First-principles data

Compound; Symmetry; System; Method; Remark; Result
monoclinic hafnia; P21/c; substitutional C on the O site complexed with substitutional Lu on the Hf site, +3 charge state, on the oxygen site with 3 hafnium neighbors between 2.04 and 2.14 Å; DFT-r2SCAN; such values missed their lab check; O 1s initial-state CLS (binding-energy scale, perfect-crystal reference) of one atom at a distance of 6.2 Å from the defect centre 0.76 eV
beta-gallium(III) oxide; -; substitutional F on the O site complexed with substitutional Sn on the Ga site, charge 0, O position with CN 3 and d(O–Ga) = 1.84–1.94 Å, plus Ga position with CN 6 and d(Ga–O) = 1.94–2.07 Å; DFT-r2SCAN; such values missed their lab check; "initial-state O 1s ΔBE referenced to the defect-free host (1 atom, distance to defect center 3.0 Å, algebraic maximum over 3 nonequivalent sites at that distance) 0.34 eV; O 1s initial-state CLS (binding-energy scale, perfect-crystal reference) of one atom at a distance of 3.3 Å from the defect centre 0.02 eV; initial-state O 1s core-level binding energy shift relative to pristine bulk for an atom 3.5 Å from the defect center (3rd highest value among 3 inequivalent site types at that distance) -0.22 eV; O 1s BE shift vs. defect-free bulk in the initial-state approximation (single atom 3.5 Å from the defect centre, 2nd highest in value of 3 environments at this distance) -0.13 eV; initial-state O 1s core-level binding energy shift relative to pristine bulk, averaged over 2 atoms at 3.5 Å from the defect center (highest value among 3 inequivalent site types at that distance) 0.08 eV; O 1s initial-state CLS (binding-energy scale, perfect-crystal reference) of one atom at a distance of 4.2 Å from the defect centre 0.12 eV"